Calculated properties

formula	space group	system	theory	result
CdZn$_{2}$HgSTe$_{3}$	Amm2, orthorhombic	-	r2SCAN	mean atomic volume 29.3 Å³ per atom
Zn$_{5}$Se$_{4}$Te	Cm, monoclinic	-	r2SCAN	a-axis length 7.041 Å; b-axis length 20.36 Å; lattice parameter c 4.073 Å
Ba$_{2}$Hf$_{3}$O$_{8}$	C2/m, monoclinic	P$_\text{O}$ defect (site 1 of 3), 1 in 16	PBEsol	total spin magnetic moment of the cell 0.998 Bohr magnetons; maximum local spin moment 0.306 Bohr magnetons
In$_{2}$Al$_{2}$N$_{3}$As	Pm, monoclinic	Al$_\text{In}^{0}$ defect (site 2 of 4), 32-atom cell	PBEsol	D(E) averaged from about 0.4 eV below to about 0.4 eV above E$_{F}$ 0.153 states/eV per atom